Calculated properties

GGA-PBE predicts that ordered In0.5Ga1.5BiN3 (P31m, trigonal) (constrained to the Y2InGa3N6 lattice) has a calculated band gap of 0.00 eV.

GGA-PBE gives Cd5SeTe4 (R3m) a lowest optical phonon at the zone centre (negative if imaginary) of 19.70 cm⁻¹.

r2SCAN meta-GGA gives barium zirconate (BaZrO3) (P4mm, tetragonal) (constrained to the PbZrO3 lattice) a mean distance to the nearest neighbour of 2.253 Å and a mean distance from the Ba site to its 4 nearest neighbours of 2.923 Å.

DFT-LDA predicts that TiNbCu4 (F-43m, cubic) has a magnetic moment of 0.31 μB/atom.

DFT-LDA gives WN (P63mc) (+3% biaxial strain in the (0001) plane) a density of states within about 0.2 eV of the Fermi level of 0.750 states/eV per atom and a mean Fermi velocity of 3.537 10⁵ m/s.

MACE-MPA-0 (machine-learned potential) predicts that InGaScAlO6 (Cm, monoclinic) ((001) in-plane biaxial strain of -0.75%) has an energy relative to the unstrained cell of 1.240 meV/atom and a mean in-plane stress, positive in tension of -2.196 GPa.

HSEsol gives CdIn2S4 (Fd-3m) a calculated smallest direct gap of 2.334 eV. Experimentally, CdIn2S4 (Fd-3m) has a smallest direct gap of 2.5 eV (300 K, reflectivity).

GFN1-xTB (tight binding) predicts that Hf2Ti5N7 (C2/m, monoclinic) (C2/m atomic arrangement with 52% mixed pairs) (remark: without LO-TO splitting) has a highest zone-center phonon of 549 cm-1.

GGA-PBE gives Li3In (I4/mmm, tetragonal) a density of states within about 0.2 eV of the Fermi level of 0.381 states/eV per atom, a mean Fermi velocity of 6.995 10⁵ m/s, an elastic constant C11 of 24.86 GPa, an elastic constant C12 of 24.87 GPa, an elastic constant C13 of 22.56 GPa and an elastic constant C33 of 27.20 GPa.

GGA-PBE predicts that GaScAl2O6 (R3, rhombohedral) ((11-20) in-plane biaxial strain of +0.8%) has a volume of 10.0 Å³/atom.

revTPSS predicts that MnSiCO (Cm, monoclinic) ((001) in-plane biaxial strain of +1.5%) has a magnetic moment of 0.00 μB/atom.

GGA-PBE predicts that ordered Rb1.5K1.5AgO (P4mm, tetragonal) has a formation energy of -0.57 eV/atom.

GGA-PBEsol predicts that Ba2ZrPbO6 (P4/mmm, tetragonal) (uniaxial strain ε = -1% along [110]) has a lattice constant a of 4.228 Å, a lattice constant c of 8.456 Å, a density of 7.351 g/cm³, a mean distance to the nearest neighbour of 2.270 Å, a shortest distance from O to its first shell of neighbours of 2.065 Å and a longest distance from O to its first shell of neighbours of 2.164 Å.

MACE-MPA-0 (machine-learned potential) predicts that NiAg3 (P4/mmm, tetragonal) (uniaxial strain ε = -1.5% along [110]) (remark: without LO-TO splitting) has a highest zone-center phonon of 179 cm-1.

GGA-PBEsol predicts that ordered Hf0.5Ti0.5Ge0.5Si0.5O4 (I-4m2, tetragonal) (pressure: 20 GPa) has a lattice constant a of 6.268 Å, a lattice constant c of 6.067 Å, a density of 6.340 g/cm³, a mean distance to the nearest neighbour of 1.736 Å, a shortest distance from Ti to its first shell of neighbours of 1.747 Å and a longest distance from Ti to its first shell of neighbours of 1.747 Å.

GGA-PBE gives Co4GeTi (P-6m2, hexagonal) (pressure: 20 GPa) a change in volume of -8.196 %.

vdW-DF-cx gives ordered MnSe0.25Te0.75 (P4mm, tetragonal) (remark: not the ground state) a formation energy of 0.03 eV/atom.

r2SCAN meta-GGA predicts that TiTa (Cmmm, orthorhombic) (uniaxial strain ε = -2.4% along [100]) has a density of states at the Fermi level of 1.622 states/eV per atom, a mean Fermi velocity of 3.767 10⁵ m/s, an energy relative to the unstrained cell of 2.472 meV/atom and a uniaxial stress, positive in tension of -1.786 GPa.

SevenNet-l3i5 (machine-learned potential) predicts that ordered PbS0.8Se0.2 (C2/m, monoclinic) (+3% (001) biaxial strain, out-of-plane dimension fixed) has an energy relative to the unstrained cell of 17.42 meV/atom and a mean in-plane stress, positive in tension of 3.110 GPa.

MACE-MPA-0 (machine-learned potential) predicts that WMo2GeSi5 (Cm, monoclinic) has a volume of 13.8 Å³/atom.

GGA-PBE gives Na2Ti2Sb2O (I4/mmm, tetragonal) ((001) in-plane biaxial strain of +2.4%) a strain normal to the (001) plane of -2.299 %.

LDA+U gives GeMnO3 (R-3, rhombohedral) (constrained to the GeTiO3 lattice) a largest spin moment on one atom of 3.103 μB. In experiments on unstrained GeMnO3 (orthopyroxene (enstatite type), Pbca), the ordered moment is 4.37 μB (for Mn, 1.1 K, first Mn sublattice, neutron diffraction).

PW91 predicts that HgZn2Sn3P6 (P-4m2, tetragonal) ((110) in-plane biaxial strain of -2%) has a volume of 24.1 Å³/atom.

GGA-PBEsol gives In6P5As (C222) (+2% biaxial strain in the (001) plane) a longest distance from In to its first shell of neighbours of 2.627 Å and a strain normal to the (001) plane of -2.280 %.

PBE0@PBE predicts that alpha-magnesium sulfate (uniaxial strain ε = +2.4% along [010]) has a calculated band gap of 8.44 eV.

PET-OMat-S (machine-learned potential) predicts that In2Ga3Sb5 (R3m) has a formation energy of -0.11 eV/atom.

GGA-PBE predicts that lead manganite (PbMnO3) (P63/mmc, hexagonal) has a largest spin moment on one atom of 2.447 μB.

GGA-PBEsol predicts that ordered Sn0.75Si0.25O2 (R-3, rhombohedral) ((0001) in-plane biaxial strain of +2.4%) has an electron effective mass of 0.15 m_e.

r2SCAN meta-GGA gives GaAl7P8 (Pm) (+1% uniaxial strain along [010]) a hole mass (harmonic mean over directions) of 0.453 m_e, an energy relative to the unstrained cell of 0.874 meV/atom and a uniaxial stress, positive in tension of 1.359 GPa.

GGA-PBE predicts that Mg2TiSiO6 (R3, rhombohedral) has an electron effective mass of 2.16 m_e.

DFT-LDA gives MnFePt (P3m1, trigonal) (constrained to the MnFeNi lattice) a density of states within about 0.2 eV of the Fermi level of 1.071 states/eV per atom and a mean Fermi velocity of 3.744 10⁵ m/s.

GGA-PBE predicts that hcp Ag (P63/mmc) (started as hcp) has a resistivity times mean free path, ρλ (in the basal plane) of 8.424 10⁻¹⁶ Ω m², a resistivity times mean free path, ρλ (along c) of 9.056 10⁻¹⁶ Ω m² and an energy relative to the fcc structure of 4.25 meV/atom.